First-principles data

[r²SCAN+D3(BJ)-ATM] In3GaSeS3 in Pm, No. 6, neutral In vacancy (next to 1 In, 2 S and 1 Se), 32-atom simulation cell (remark: doubtful: it relaxed to a cell whose proportions differ from the given one's by over 8%): net spin magnetic moment per cell = 1 μB, highest spin moment of any atom = 0.489 μB
[PBEsol] (110) FePt2Zn surface in P4/mmm, No. 123, d_slab = 3.9 Å: workfunction = 5.08 eV
[PBEsol] (110) rock-salt silver(I) bromide surface in Fm-3m, No. 225, d_slab = 14.0 Å: surface energy γ = 0.35 J m⁻²
[HSE06] La2Au4Ga3Al in C222, Ag substituting for Au (site 2 of 3), 1 in 12: density of states within about 0.4 eV of the Fermi energy = 0.407 states/eV per atom
[N12] Co2Ni3As2, thin (010)-oriented layer, around 11 Å in thickness, indices relative to the ordered structure's axes: total magnetic moment per atom = 0.21 μB/atom
[SOGGA] (11-20) AuAg4In surface in P3m1, No. 156, d_slab = 8.9 Å (remark: doubtful: it includes the strain energy of another functional's geometry): surface energy γ = 0.96 J m⁻²
[LDA] rhombohedral Bi2Se3 in R-3m, Y substituting for Bi, 1 in 14 (remark: doubtful: it includes the strain energy of another functional's geometry): ΔE_sub = -3.59 eV
[PET-OMAD-S (machine-learned potential)] LiScIrSb in F-43m: vL (polycrystal) = 4.604 km s⁻¹, polycrystalline shear wave velocity = 2.464 km s⁻¹, Debye temperature ΘD from the average sound velocity = 323.7 K
[PBEsol+DMFT] KFe2Se3 in Cmcm, No. 63: maximum dynamically screened moment of a d shell in the paramagnetic state = 0.765 μB, largest instantaneous d-electron local moment = 1.987 μB, m*/m_band = 1.897
[LDA] BaMoWO6 in P312 (remark: doubtful: it includes the strain energy of another functional's geometry): formation energy from the elements = -2.55 eV/atom
[HSEsol+SOC] (010) Y4N2STe2 surface in C2/m, No. 12, d_slab = 7.9 Å: electron affinity = 2.65 eV
[r²SCAN] (11-20) In2Ga2P3As surface in P3m1, No. 156, d_slab = 8.0 Å: electron affinity = 3.68 eV
[r²SCAN+rVV10] Mg3CdSe4 in P-43m, No. 215, neutral Cd vacancy, relative to the pure elements, supercell of 32 atoms (remark: doubtful: it includes the strain energy of another functional's geometry): formation energy E_f = 4.36 eV
[LDA] L12 TiIr3 in Pm-3m, W substituting for Ir, 16.7% W: density of states within about 0.4 eV of the Fermi energy = 0.816 states/eV per atom
[PBEsol] (10-10) NaGeP surface in P63mc, No. 186, d_slab = 12.5 Å (remark: doubtful: the gap is so narrow that the bands may be crossed or inverted): calculated band gap = 0.11 eV
[HSE12s] VSn2, thin (0001)-oriented layer, around 7 angstroms thick, outermost tin swapped out for lead: calculated band gap = 0.00 eV